HSE06 gives interstitial Ag (Ag_i) diffusion in rutile TiO2 (charge state +2, unpaired electrons: 1) (remark: The test that the top is a first-order saddle didn't settle) a [0 0 1] migration barrier of 0.53 eV.
HSE06 gives interstitial Ag (Ag_i) diffusion in polar orthorhombic HfO2 (charge state 0, unpaired electrons: 1) a [0 0 1] migration barrier of 1.20 eV.
HSE06 gives vacancy-assisted diffusion of substitutional Sc on Ga sites in wurtzite GaN (charge state -3) a migration energy in the (0 0 1) plane of 2.31 eV and a highest transition-state energy among solute hops of 1.63 eV.
HSE06 gives N migration by the interstitial mechanism in YOF [R-3m] (rhombohedral, charge -3) (remark: In r2SCAN a form with the displaced host atom further from the guest, or the host further rearranged, lies up to 0.5 eV below the lowest compact form; In r2SCAN the search met a form with two or more host atoms on other elements' sites, 1.3 eV under the path's top) a migration energy in the (0 0 1) plane of 2.34 eV.
RPA+ on r2SCAN's orbitals gives Ni migration by the vacancy mechanism in ZnO (wurtzite, on Zn's site, paired with a vacancy of Zn, charge -2, unpaired electrons: 2) (remark: this method missed its lab check) a diffusion barrier in the (0 0 1) plane of 1.01 eV.
r2SCAN predicts that vacancy-assisted diffusion of substitutional Al on Si sites in 4H-SiC (charge state -1, unpaired electrons: 2) (remark: this method missed its lab check) has a diffusion barrier in the (0 0 1) plane of 4.77 eV.
HSE06 gives interstitial Ag (Ag_i) diffusion in zinc-blende BN (charge state +1) a migration barrier for 3D diffusion of 1.57 eV.
r2SCAN gives Ca migration by the interstitial mechanism in Y3Al5O12 [Ia-3d] (garnet, charge +2) a migration barrier for 3D diffusion of 1.13 eV.
r2SCAN gives interstitial Cu (Cu_i) diffusion in wurtzite BeO (charge state 0, unpaired electrons: 1) a migration energy in the (0 0 1) plane of 0.68 eV and an activation barrier for 3D migration (upper bound) of 1.24 eV.
RPA+ on r2SCAN's orbitals predicts that interstitial S (S_i) diffusion in zinc-blende ZnTe (charge state -2) (remark: this method missed its lab check) has an activation energy for 3D migration of 0.94 eV.
HSE06 gives interstitial Cl (Cl_i) diffusion in zinc-blende InP (charge state -1) (remark: not checked against measurements) an activation energy for 3D migration of 0.91 eV.
CCSD(T) embedded in RPA+ gives vacancy-assisted diffusion of substitutional N on O sites in θ-Al2O3 (charge state +1) (remark: r2SCAN's value in the smaller cell, where this and the later corrections are taken, differs from the larger cell's by 0.28 eV; this method missed its lab check) a [0 1 0] migration barrier of 3.01 eV.